First-principles data

According to mTASK, O [P42/mnm] (at 1.5 GPa) has a magnetization M of 1.00 μB per atom.